Simulation summary

manganese orthovanadate (Mn₃V₂O₈) (#64); PBEsol+DMFT at 600 K; relative spectral weight of the magnetic ions at the poorer edge of that gap 1 %